Simulation summary

At the PBEsol level, a (001)-cut slab of AgFeO2 (around 10 Å in thickness, indices relative to the ordered structure's axes, outermost Ag exchanged for Cu) shows an average DOS within approximately ±0.2 eV of the Fermi level of 0.501 states/eV per atom, a DOS spin polarization near EF of -70.64 % and a maximum local spin moment of 2.752 μ_B.
According to HSE12s, a two-dimensional structure of SbSe2 (#12) (2-layer-thick film) has a theoretical energy gap of 1.5 eV.
According to MS-PBEl, the (110) surface of NbWMo2 (F-43m) (9.0 Å film) (remark: doubtful: it includes the strain energy of another functional's geometry) has a surface energy per unit area of 3.0 J m⁻².
When SnO2 (P42/mnm) is measured, the electron affinity is 4.45 eV. According to SCAN, the (101) face of rutile SnO2 (5.3 Å thin film) has a conduction band minimum below the vacuum level of 6.3 eV.
According to r²SCAN, Ta4Nb2C3 (#156) has a cell parameter a of 3.118 Å and a c of 14.87 Å.
According to r²SCAN, D019 WIr3 has an average DOS within approximately ±0.4 eV of the Fermi level of 0.543 states/eV per atom.
In the lab, undoped Li2O (Fm-3m) shows a band gap of 8.0 eV (single crystal). According to HSE06, Cr substituting for Li in Li2O (Fm-3m) (1 in 32) (remark: doubtful) has a theoretical largest gap near EF of 2.884 eV.
At the BEEF-vdW level, Sb substituting for As in La2AsSe (Pmmn) (1 in 8) (remark: doubtful: it includes the strain energy of another functional's geometry) shows an energy of substitution of 0.9 eV.
At the r²SCAN level, neutral antisite Cu on the Si sublattice in BaCuSi (#198) (24-atom supercell) shows an average DOS within approximately ±0.4 eV of the Fermi level of 0.448 states/eV per atom.
According to HSEsol, the (100) face of LiGdO2 (#62) (11.3 Å thin film) has a theoretical energy gap of 4.7 eV.
According to LDA, the neutral S vacancy in lenaite (AgFeS2) (vs. pure elements, 40 atoms/cell) (remark: doubtful: it includes the strain energy of another functional's geometry) has an E_f of 3.7 eV.
At the PBEsol level, Se substituting for Te (6-fold site) in K2Te3 (#62) (1 of 24 replaced) shows a theoretical largest gap near EF of 0.474 eV and a theoretical HOMO-LUMO gap of 0.474 eV.
According to SCAN+rVV10, Mg6Se4TeS (#8) has a heat of formation of -1.4 eV atom⁻¹.
At the r²SCAN level, Ca2Pb2Te3S (#139) (remark: doubtful: the cell and its end members may not have kept one structure) shows an enthalpy of mixing ΔH_mix from the P4/mmm end members CaPbTe2 and CaPbS2 of 46.77 meV per atom.
At the PBEsol level, Zr3VIn2C2 (#156) shows an average DOS within approximately ±0.4 eV of the Fermi level of 0.446 states/eV per atom.
According to r²SCAN+D3(BJ)-ATM, ilmenite-type ZnSnO3 has a cell volume per atom of 11 Å³ per atom.
According to TM, NbCo4Ag (#216) has an average DOS within approximately ±0.4 eV of the Fermi level of 1.138 states/eV per atom, a DOS spin polarization near EF of -49.27 % and a maximum local spin moment of 1.333 μ_B.
According to PBEsol, the (100) surface of Ti2Mo3 (C2/m) (12.7 Å film) has a theoretical energy gap of 0.0 eV.
At the PBEsol level, Pd3Tl2SeS (#160) shows a cell volume per atom of 20 Å³ per atom.
According to r²SCAN+D4, the (100) face of La2AlSi (#11) (11.7 Å thin film) has an E_vac − EF of 3.5 eV.
According to LDA, the neutral Ca vacancy in a sheet of Ca2MnBr6 (27-atom supercell) has a conduction band minimum below the vacuum level of 6.7 eV.
According to LDA, CaP3 (#12) (remark: doubtful: it includes the strain energy of another functional's geometry) has a heat of formation of -0.7 eV atom⁻¹.
At the HSEsol level, the (11-20) face of MgSc2N (#194) (8.0 Å thin film) shows a theoretical energy gap of 0.0 eV.
At the BEEF-vdW level, a (10-10)-cut slab of Zr2NiZn3 (ca. 9 Å thick, in the ordered crystal's own setting) shows an average DOS within approximately ±0.2 eV of the Fermi level of 0.835 states/eV per atom, a DOS spin polarization near EF of 5.83 % and a maximum local spin moment of 0.444 μ_B.
According to r²SCAN+rVV10, the (001) surface of NiTi (P21/m) (18.6 Å film) (remark: doubtful: it includes the strain energy of another functional's geometry) has a surface energy per unit area of 2.1 J m⁻².
According to r²SCAN+D3(BJ), a two-dimensional structure of InGa3TeSe3 (#8) (1L) (remark: doubtful) has a conduction band minimum below the vacuum level of 4.0 eV.
At the HISS level, N substituting for O in MoOCl3 (#5) (1 of 6 replaced) (remark: doubtful: the result may have an error that comes from the set-up or the analysis) shows a maximum local spin moment of 0.515 μ_B.
According to AM05, Pb substituting for In in Cu6InO8 (Fm-3m) (1 in 4) (remark: doubtful: it includes the strain energy of another functional's geometry) has an energy of substitution of 1.1 eV.
According to HSE06, the (001) face of VNbO4 (#12) (6.2 Å thin film) has a mean nearest-neighbour distance of 1.884 Å, a vertical distance between the film's topmost and bottommost nuclei of 4.644 Å and a shortest interatomic distance d_min of 1.782 Å.
At the HSE06 level, Cr substituting for Pt in Cr3Si-type V3Pt (1 of 8 replaced) shows an average DOS within approximately ±0.4 eV of the Fermi level of 0.670 states/eV per atom.
At the WC level, Co substituting for Fe in Hf2FeIn (#123) (25% Co doping) (remark: doubtful) shows a net spin magnetization integrated over the cell of 1.313 μ_B.
At the OFR2 level, a neutral Y vacancy (next to 2 B and 4 Se) in Y5BSe4 (I4/m) (40-atom cell, from the pure elements) (remark: doubtful: it includes the strain energy of another functional's geometry) shows an E_f of 3.1 eV.